Calculated properties

With rev-vdW-DF2, we obtain for Cl atom adsorbed on Ru(0001) at a Cl precoverage of 6.9 nm⁻² (1.02 nm² cell) (remark: this method missed its lab check on clean surfaces) an E_ads (negative if bound) of -2.90 eV and a weakening of adsorption relative to the clean surface (positive if weaker) of 1.13 eV.

With r2SCAN+rVV10, we obtain for HfF4 adsorbed on OH-terminated amorphous SiO2 (4.1 OH nm⁻²) (coverage 0.69 per nm², intact) (remark: this method missed its lab check; one small patch, and a learned potential made the glass; the surface is metastable, as it has a lower form) an adsorption energy E_ads (negative = exothermic) of -1.68 eV.

Calculations on fluorinated α-Al2O3(0001) (15.3 bridging F/nm²) with adsorbed SiF2 (coverage 0.73 per nm², intact) with ωB97M-V//r2SCAN+rVV10 (remark: not checked against measurements) yield an adsorption energy E_ads (negative = exothermic) of -0.24 eV.

With ωB97M-V//r2SCAN+rVV10, we obtain for MeSO3H adsorbed on Si(100)-(2×1), with one Cl on each dimer atom (coverage 0.85 per nm², intact) (remark: not checked against measurements) an adsorption energy E_ads (negative = exothermic) of -0.32 eV.

With rev-vdW-DF2//r2SCAN+rVV10, we obtain for adsorbed RuO4 on a bare monoclinic HfO2 (-111) surface (coverage 0.76 per nm², intact) (remark: not checked against measurements; the gap nearly closes, so it's sensitive to the cell and method) an adsorption energy E_ads (negative = exothermic) of -1.04 eV.

Calculations on N2 adsorbed at the bare (110) facet of RuAl (coverage 1.00 per nm², intact) with vdW-DF2 (remark: the same calculation in r2SCAN+rVV10 missed its lab check) yield an adsorption energy E_ads (negative = exothermic) of -0.61 eV.

Calculations on H2 on Cl/Mo(110) at an Cl precoverage of 5.3 atoms/nm² (1.12 nm² cell) with optB88-vdW//rev-vdW-DF2 (remark: the same calculation in rev-vdW-DF2 missed its lab check on clean surfaces) yield an E_ads (negative if bound) of -0.11 eV.